crystal, symmetry, case, method, result
RhRu, -, "slab model of the (101̄1) surface, about 9 Å thick ({20-21} on the underlying hexagonal axes), with Pt for the outermost Rh", HISS, density of states within about 0.2 eV of the Fermi level 0.782 states/eV per atom
AgMnSe2, P-3m1, "(10-10) surface, 9.8 Å film", r2SCAN+rVV10, density of states within about 0.2 eV of the Fermi level 0.288 states/eV per atom; spin polarisation near the Fermi level 99.59 %; largest spin moment on one atom 4.294 μB
trigonal Mo₃TaTi₂, P3m1, "(112̄0) slab, 9.1 Å film", GGA-PBEsol, density of states within about 0.2 eV of the Fermi level 1.114 states/eV per atom
orthorhombic Al₆Co₅Ir, Cmmm, "(0 1 0) slab, 18.2 Å film", GGA-PBEsol, density of states within about 0.2 eV of the Fermi level 0.467 states/eV per atom